Calculated properties

Calculations on TiMnGe in Ima2 with PBE yield a volume of 14.3 Å³/atom.